Calculated properties

r2SCAN predicts that the (010) surface of GaInPSb (Cm) (10.6 Å thick) has an electron affinity of 4.02 eV.
HISS predicts that a (10-10) film of Na3Sr3Sb2Bi (about 14 Å thick (on the ordered crystal's own axes), with Eu for the outermost Sr) has an electron affinity of 2.17 eV.
PBEsol predicts that the (101) surface of Ruddlesden-Popper Fe2Sr3O6 (I4/mmm) (3.7 Å thick) (remark: not the ground state) has an electron affinity of 3.31 eV.
TM predicts that a (11-20) film of BiSr2I (around 10 Å in thickness, indices relative to the ordered structure's axes, outermost Bi exchanged for Sb) has an electron affinity of 2.60 eV.
PBEsol predicts that the (100) surface of V3SrO8 (C2/m) (4.3 Å thick) has an electron affinity of 5.44 eV.
PBEsol predicts that the (001) surface of AuSrP (P213) (6.5 Å thick) has an electron affinity of 3.54 eV.
HSE06 predicts that As substituting for Se in a sheet of Bi2S2Se (1 in 7) has an electron affinity of 6.31 eV.
PBEsol predicts that V_{Co}^0 in a sheet of CoCl3 (cobalt(III) chloride) (cell size N_atoms = 32) has an electron affinity of 6.64 eV.
rVV10 predicts that a sheet of WMoTe4 (Cmm2) (1 layer) has an electron affinity of 3.90 eV.
HSE06 predicts that the (010) surface of CuAuF6 (P21/c) (5.5 Å thick) has an electron affinity of 8.52 eV.
r2SCAN+D3(BJ) gives a sheet of VPO5 (vanadyl phosphate) (P4/nmm) (2-layer slab) an electron affinity of 6.17 eV.
PBEsol predicts that the (11-20) surface of CaCsSbCl6 (P312) (10.5 Å thick) has an electron affinity of 3.63 eV.
HSE06 gives the (100) surface of TaCsSBr4 (C2) (11.3 Å thick) an electron affinity of 4.25 eV.
r2SCAN gives the (11-20) surface of RbNbCl6 (R-3m) (14.4 Å film) an electron affinity of 5.34 eV.
rVV10 predicts that a sheet of Bi3Sb3S2Te7 (P1) (2-layer slab) (remark: doubtful) has an electron affinity of 4.52 eV.
LDA gives a sheet of NiPtS4 (P2/m) (2-layer slab) an electron affinity of 5.75 eV.
HSE06 predicts that the (010) surface of Ga2InP2Sb (Cm) (8.2 Å thick) has an electron affinity of 3.76 eV.
r2SCAN+D3(BJ)-ATM predicts that a sheet of ZnBr2 (zinc bromide) has an electron affinity of 3.17 eV.
HSE06 predicts that a sheet of WO2F2 (tungsten difluoride dioxide) has an electron affinity of 9.11 eV.
HISS predicts that the (11-20) surface of ZnSrOTe (P63mc) (4.2 Å thick) has an electron affinity of 1.92 eV.
BEEF-vdW gives the (110) surface of Pb3Sn2S4Se (I4mm) (11.7 Å film) an electron affinity of 3.33 eV.
HSE12 gives the (010) surface of KCNSe (P21/c) (7.5 Å film) an electron affinity of 1.36 eV.
r2SCAN gives the (100) surface of ordered AlP0.8Sb0.2 (I-4) (13.3 Å thick) an electron affinity of 4.30 eV.
r2SCAN predicts that the (010) surface of Al2In3N2P3 (Imm2) (7.7 Å thick) has an electron affinity of 4.26 eV.